Simulation summary

crystal & space group & method & remark & maximum zone-center phonon frequency (no LO-TO splitting) [1/cm] \\
\hline
cubic LiAlPtSn & F-43m & PBEsol & without LO-TO splitting & 334 \\
Fe4CoPdNi2 & Amm2 & PET-OMat-S (machine-learned potential) & without LO-TO splitting & 279 \\